Calculated properties

crystal, space group, case, theory, remark, hole eff. mass (directional harmonic avg.) [m₀]
Li2Sr6SbAsO12, R-3, +1.6% biaxial strain in the (11-20) plane, PBEsol, doubtful, 2.145
Bi2Mg2Sr, "P-3m1, trigonal", -, PBEsol, -, 0.092
ZnMgF4, "I4_1/a, tetragonal", -, PBE, -, 4.088
Al4PSb3, "Pmm2, orthorhombic", (001)-plane biaxial strain: +2%, revPBE+D3, doubtful, 0.216
scandium aluminate (ScAlO3), "R32, rhombohedral", -, LDA, doubtful, 1.737
Cs2Rb2Cl3Br, P4mm, -, PBEsol, doubtful, 1.827
high quartz (silica), -, under uniaxial strain of -3% in the [1-100] direction, PBEsol, doubtful, 2.401
hafnium oxide (HfO2), "Pnma, orthorhombic", -, PBE, doubtful, 3.932